crystal & symmetry & system & method & remark & electron effective mass [m_e] & expt. \\
\hline
polar orthorhombic ZrO$_{2}$ & - & under biaxial strain of +0.5% in the (001) plane & GGA-PBE & doubtful & 1.96 & - \\
CdZnSSe & Pmm2 & - & PBE+D3(BJ) & - & 0.11 & - \\
ZrPI & - & sheet, +1% biaxial strain in its plane & r²SCAN & - & 0.66 & - \\
Sr$_{4}$ZrTi$_{3}$O$_{12}$ & Pmmm & under 6 GPa & GGA-PBE & - & 0.58 & - \\
LaLuAl$_{2}$O$_{6}$ & P4/mmm & under 3 GPa & GGA-PBEsol & - & 0.49 & - \\
cubic perovskite YAlO$_{3}$ & Pm$\bar{3}$m & - & GGA-PBE & - & 0.46 & - \\
Cu2PbO2 & C2/c & -2.25% biaxial strain in the (001) plane, other dimensions held & revPBE+D3(BJ) & - & 0.39 & - \\
AlCu2InO4 & P2/m & on the lattice of ScCu2InO4 & GGA-PBE & - & 0.52 & - \\
InGa$_{5}$N$_{6}$ & R3 & - & GLLB-SC & - & 0.15 & - \\
Ca$_{2}$ZrHfO$_{6}$ & I4/m & - & GGA-PBE & - & 0.86 & - \\
CsAgF$_{2}$ & P4/mmm & - & revPBE & - & 0.45 & - \\
Ga$_{4}$P$_{3}$As & Cm & under uniaxial strain of +3% in the [010] direction & revPBE+D3(BJ) & - & 0.10 & - \\
AgPO$_{3}$ & R3m & - & r²SCAN & - & 0.46 & - \\
TaN & I4$_{1}$md & under biaxial strain of -1% in the (001) plane & r²SCAN & - & 0.44 & - \\
PbZnS$_{2}$ & P3m1 & - & PBE+U & - & 0.47 & - \\
Cs2Pt3S2Se2 & Fmm2 & -3% uniaxial strain along [100] & DFT-LDA & doubtful & 1.01 & - \\
InAl$_{2}$N$_{3}$ & Cmc2$_{1}$ & - & GGA-PBEsol & - & 0.25 & - \\
3R-MoTe$_{2}$ & R3m & - & rev-vdW-DF2 & - & 0.54 & - \\
NaCl-type CaSe & - & - & rev-vdW-DF2 & - & 0.38 & - \\
YAlN$_{2}$ & R$\bar{3}$m & - & DFT-LDA & - & 0.31 & - \\
W$_{4}$SSe$_{7}$ & Pm & under biaxial strain of -0.5% in the (001) plane & GFN1-xTB (tight binding) & doubtful & 0.55 & - \\
In$_{4}$Se$_{3}$S & P3m1 & - & TPSS & - & 0.10 & - \\
Sn$_{4}$Se$_{3}$S$_{5}$ & Cm & under biaxial strain of +2.25% in the (001) plane & PBE+D3(BJ) & - & 0.36 & - \\
MgSn$_{5}$O$_{6}$ & P4mm & - & GGA-PBE & - & 0.37 & - \\
LaScAl2O6 & P4/mmm & at 10 GPa & GGA-PBE & - & 0.77 & - \\
Al$_{2}$PAs & P3m1 & - & GGA-PBEsol & - & 0.32 & - \\
ScInO3 & R3c & - & DFT-LDA & - & 0.40 & - \\
InGa$_{3}$N$_{4}$ & Pm & +2% strain along the [010] axis, no transverse cell relaxation & GGA-PBE & - & 0.09 & - \\
TiGeSi$_{2}$O$_{8}$ & P3m1 & under 5 GPa & r²SCAN & doubtful & 5.18 & - \\
SnSi$_{6}$C$_{7}$ & R3m & under 8 GPa & GGA-PBEsol & - & 0.42 & - \\
KAuS & Cmcm & - & AM05 & - & 0.50 & - \\
perovskite KTaO$_{3}$ & - & under uniaxial strain of -4.5% in the [111] direction & r²SCAN & doubtful: the result may have an error that comes from the set-up or the analysis & 0.42 & unstrained KTaO3 (perovskite, Pm-3m): electron mass 0.8 m_e (density-of-states, Seebeck coefficient) \\